When GaInTe2I2 (space group P1) is calculated with optB86b-vdW (remark: doubtful: it includes the strain energy of another functional's geometry), the energy of mixing from InTeI and GaTeI in the C2/m structure is 8.833 meV/atom.